DFT-r2SCAN run on rhombohedral rubidium scandium thallium iodide (RbScTl₂I₆) [R3, #146], point defect V(I)⁰ (site 2 of 2), 30-atom supercell, referenced to the pure elements finished: formation energy = 2.72 eV
DFT-r2SCAN run on orthorhombic iron cobalt silicide (Fe₂Co₅Si) [Pbam, #55], point defect V(Fe)⁰, 32-atom supercell, referenced to the pure elements finished: formation energy = 2.28 eV
DFT (LDA) run on PtPd₂Te₃Se₃, point defect V(Se)⁰ in a sheet, 36-atom supercell, referenced to the pure elements (remark: doubtful: it includes the strain energy of another functional's geometry) finished: formation energy = 1.49 eV
MACE-MPA-0 (machine-learned potential) run on rhombohedral La₂Rh₃Au intermetallic [R3̄m, #166], point defect Rh(La)⁰, 24-atom supercell, referenced to the pure elements finished: formation energy = 2.24 eV
DFT-PBEsol run on tetragonal indium selenide (In₅Se₈) [I4̄m2, #119], point defect In(Se)⁰ (3-fold site), 26-atom supercell, Se-rich conditions finished: formation energy = 0.56 eV
AM05 run on orthorhombic cesium tin fluoride (CsSnF₃) [Pnma, #62], point defect V(F)⁰ (site 1 of 3), 40-atom supercell, referenced to the pure elements (remark: doubtful: it includes the strain energy of another functional's geometry) finished: formation energy = 5.20 eV
DFT-HSE06 run on trigonal SrMgZn intermetallic [P31m, #157], point defect Mgᵢ⁰, 27-atom supercell, referenced to the pure elements (remark: doubtful: it includes the strain energy of another functional's geometry) finished: formation energy = 1.44 eV
DFT-PBEsol run on trigonal zirconium aluminum phosphide (Zr₆Al₂P) [P31m, #157], point defect Zr(Al)⁰, 54-atom supercell, referenced to the pure elements finished: formation energy = 1.45 eV
r2SCAN+SOC run on tetragonal Sr₄Mg₃Al intermetallic [P4/mmm, #123], point defect Sr(Mg)⁰ (8-fold site), 32-atom supercell, referenced to the pure elements (remark: doubtful: it includes the strain energy of another functional's geometry) finished: formation energy = 0.55 eV
DFT (LDA) run on tetragonal Au₄Ag intermetallic [I4/mmm, #139], point defect Ag(Au)⁰ (next to 4 Ag and 8 Au), 25-atom supercell, Ag-rich conditions (remark: doubtful: it includes the strain energy of another functional's geometry) finished: formation energy = -0.03 eV
PET-MAD-S 1.6 (machine-learned potential) run on Mg2HfPd9 [P4/mmm], neutral Pd-on-Mg antisite, 48-atom cell, from the pure elements finished: formation energy = 1.76 eV
SevenNet-0+D3(BJ) (machine-learned potential) run on monoclinic Rb₂Zn₂OS₂ [C2/m, #12], point defect Oᵢ⁰, 28-atom supercell, referenced to the pure elements finished: formation energy = -0.59 eV
DFT-PBEsol run on cubic Yb₄Bi₃ intermetallic [I4̄3d, #220], point defect Yb(Bi)⁰, 28-atom supercell, Yb-rich conditions (remark: doubtful) finished: formation energy = 1.10 eV
PET-OMat-S (machine-learned potential) run on tetragonal strontium ruthenium silicide (SrRuSi₃) [I4mm, #107], point defect V(Si)⁰ (4-fold site), 25-atom supercell, referenced to the pure elements finished: formation energy = 1.94 eV
PET-OMat-S (machine-learned potential) run on trigonal sodium barium ruthenium oxide (NaBa₃Ru₂O₉) [P3̄m1, #164], point defect Naᵢ⁰, 30-atom supercell, referenced to the pure elements finished: formation energy = 0.63 eV
DFT-PBEsol run on LaRuGe3 [I4mm], neutral Ge vacancy (6-fold site), 25-atom cell, from the pure elements finished: formation energy = 2.70 eV
DFT-HSE06 run on tetragonal ordered Ag₃In₀.₅Al₀.₅ [P4/mmm, #123], point defect V(Al)⁰, 32-atom supercell, referenced to the pure elements (remark: doubtful: it includes the strain energy of another functional's geometry) finished: formation energy = 0.79 eV
DFT-PBEsol run on rhombohedral Sc₃ZrCo₈ intermetallic [R3m, #160], point defect V(Sc)⁰ (next to 12 Co, 3 Sc and 1 Zr), 36-atom supercell, referenced to the pure elements finished: formation energy = 2.91 eV
DFT (LDA) run on rhombohedral yttrium scandium indium nitride (YSc₅InN₇) [R3m, #160], point defect V(Sc)⁰ (site 4 of 5), 42-atom supercell, referenced to the pure elements (remark: doubtful: it includes the strain energy of another functional's geometry) finished: formation energy = 9.99 eV
DFT-PBEsol run on monoclinic LiFeSiO₄ [Pc, #7], point defect V(O)⁰ (site 3 of 4), 28-atom supercell, referenced to the pure elements finished: formation energy = 5.25 eV
DFT-r2SCAN run on Ta3As [P1], neutral As interstitial, 32-atom cell, As-rich finished: formation energy = 3.71 eV
mBEEF run on tetragonal lanthanum scandium platinum silicide (La₂ScPt₃Si₄) [P4̄m2, #115], point defect V(La)⁰, 30-atom supercell, referenced to the pure elements (remark: doubtful: it includes the strain energy of another functional's geometry) finished: formation energy = 5.06 eV
MACE-MPA-0 (machine-learned potential) run on trigonal strontium gold indium germanide (Sr₃AuIn₃Ge₂) [P31m, #157], point defect V(Sr)⁰, 27-atom supercell, referenced to the pure elements finished: formation energy = 2.34 eV
PET-MAD-S 1.6 (machine-learned potential) run on tetragonal Ti₂WRu intermetallic [P4/mmm, #123], point defect Ru(W)⁰, 32-atom supercell, referenced to the pure elements finished: formation energy = -1.46 eV